Computed values

- BeSiP2 (space group I-42d), (110) surface: the study of adsorption in HSE06+D4 (starting from r²SCAN's structures) adsorption energy of CO by HSE06+D4 -0.86 eV
- GaSb2Te2Cl4 (10-1) surface (space group No. 2): the study of adsorption in HSE06+D4 (starting from r²SCAN+rVV10's structures) adsorption energy of CO by HSE06+D4 -0.29 eV
- zinc-blende ZnS (110) surface: the study of adsorption in HSE06+D4 (starting from r²SCAN's structures) adsorption energy of CO by HSE06+D4 -0.41 eV
- RbYTe2 (0001) surface (space group No. 194), slab: large: the study of adsorption in HSE06+D4 (starting from r²SCAN+rVV10's structures) adsorption energy of CO by HSE06+D4 -0.35 eV
- ZrS3 (001) surface (space group No. 11): the study of adsorption in HSE06+D4 (starting from r²SCAN+rVV10's structures) adsorption energy of CO by HSE06+D4 -0.12 eV
- VRu4Ga3 (100) surface (space group No. 139): the study of adsorption in HSE06+D4 (starting from r²SCAN's structures) adsorption energy of CO by HSE06+D4 -2.62 eV
- ordered Mg0.75Zn0.25Te (102) surface (space group No. 121), slab: large: the study of adsorption in HSE06+D4 (starting from r²SCAN's structures) adsorption energy of CO by HSE06+D4 -0.51 eV
- SmCrTeO6 (10-12) surface (space group No. 163): the study of adsorption in HSE06+D4 (starting from r²SCAN's structures) adsorption energy of CO by HSE06+D4 -0.73 eV
- In4(P2S6)3 (100) surface (space group No. 14): the study of adsorption in HSE06+D4 (starting from r²SCAN+rVV10's structures) adsorption energy of CO by HSE06+D4 -0.11 eV
- CsMnCl3 (space group R-3m), (10-11) surface: the study of adsorption in HSE06+D4 (starting from r²SCAN's structures) adsorption energy of CO by HSE06+D4 -0.22 eV
- Sr2P2Se6 (100) surface (space group No. 14): the study of adsorption in HSE06+D4 (starting from r²SCAN+rVV10's structures) adsorption energy of CO by HSE06+D4 -0.45 eV
- LaBi3O4Br4 (001) surface (space group No. 12), slab: large: the study of adsorption in HSE06+D4 (starting from r²SCAN+rVV10's structures) adsorption energy of CO by HSE06+D4 -0.34 eV